Compound  Space group  Theory  Result
monoclinic FeNi2  C2/m  r2SCAN  Drude plasma frequency 6.38 eV; r.m.s. Fermi speed 4.57 ×10⁵ m/s; ρλ 7.52 ×10⁻¹⁶ Ω m²; ωp,min 5.86 eV; largest intraband plasma frequency 7.24 eV; figure of merit ρλ along the optimal transport axis 4.69 ×10⁻¹⁶ Ω m²
rhombohedral Hf8C4N  R-3m  r2SCAN  Drude plasma frequency 2.63 eV; r.m.s. Fermi speed 3.41 ×10⁵ m/s; ρλ 26.9 ×10⁻¹⁶ Ω m²; ωp,min 2.34 eV; largest intraband plasma frequency 2.76 eV; figure of merit ρλ along the optimal transport axis 24.7 ×10⁻¹⁶ Ω m²
cubic MgHfPdCu  F-43m  r2SCAN  Drude plasma frequency 5.49 eV; r.m.s. Fermi speed 5.75 ×10⁵ m/s; ρλ 9.77 ×10⁻¹⁶ Ω m²
Pd8GaTe2  C2/m  r2SCAN  Drude plasma frequency 3.65 eV; r.m.s. Fermi speed 4.81 ×10⁵ m/s; ρλ 18.8 ×10⁻¹⁶ Ω m²; ωp,min 3.18 eV; largest intraband plasma frequency 3.87 eV; figure of merit ρλ along the optimal transport axis 17.0 ×10⁻¹⁶ Ω m²
cubic CaYIr  F-43m  r2SCAN  Drude plasma frequency 1.06 eV; r.m.s. Fermi speed 3.78 ×10⁵ m/s; ρλ 200 ×10⁻¹⁶ Ω m²
Al8BC5  R-3m  r2SCAN  Drude plasma frequency 2.52 eV; r.m.s. Fermi speed 3.38 ×10⁵ m/s; ρλ 34.7 ×10⁻¹⁶ Ω m²; ωp,min 0.65 eV; largest intraband plasma frequency 3.05 eV; figure of merit ρλ along the optimal transport axis 24.5 ×10⁻¹⁶ Ω m²
orthorhombic ScRh2Si  Cmcm  r2SCAN  Drude plasma frequency 3.86 eV; r.m.s. Fermi speed 4.47 ×10⁵ m/s; ρλ 15.7 ×10⁻¹⁶ Ω m²; ωp,min 3.73 eV; largest intraband plasma frequency 4.09 eV; figure of merit ρλ along the optimal transport axis 14.8 ×10⁻¹⁶ Ω m²
orthorhombic GaZr6N4  Cmcm  r2SCAN  Drude plasma frequency 3.51 eV; r.m.s. Fermi speed 3.93 ×10⁵ m/s; ρλ 17.2 ×10⁻¹⁶ Ω m²; ωp,min 2.59 eV; largest intraband plasma frequency 4.15 eV; figure of merit ρλ along the optimal transport axis 12.7 ×10⁻¹⁶ Ω m²
orthorhombic Ca2Zn2In  Cmmm  r2SCAN  Drude plasma frequency 5.37 eV; r.m.s. Fermi speed 7.60 ×10⁵ m/s; ρλ 13.7 ×10⁻¹⁶ Ω m²; ωp,min 3.28 eV; largest intraband plasma frequency 6.40 eV; figure of merit ρλ along the optimal transport axis 10.6 ×10⁻¹⁶ Ω m²
Ca2Mg3Au2Al  Cm  r2SCAN  Drude plasma frequency 4.34 eV; r.m.s. Fermi speed 5.78 ×10⁵ m/s; ρλ 16.3 ×10⁻¹⁶ Ω m²; ωp,min 3.48 eV; largest intraband plasma frequency 5.17 eV; figure of merit ρλ along the optimal transport axis 11.6 ×10⁻¹⁶ Ω m²
tetragonal Ti2MnRh9  P4/mmm  r2SCAN  Drude plasma frequency 3.87 eV; r.m.s. Fermi speed 2.98 ×10⁵ m/s; ρλ 11.4 ×10⁻¹⁶ Ω m²; ωp,min 3.84 eV; largest intraband plasma frequency 3.89 eV; figure of merit ρλ along the optimal transport axis 11.3 ×10⁻¹⁶ Ω m²
Ca2MnGa3  P63/mmc  r2SCAN  Drude plasma frequency 3.65 eV; r.m.s. Fermi speed 5.71 ×10⁵ m/s; ρλ 22.4 ×10⁻¹⁶ Ω m²; ωp,min 2.11 eV; largest intraband plasma frequency 4.22 eV; figure of merit ρλ along the optimal transport axis 17.5 ×10⁻¹⁶ Ω m²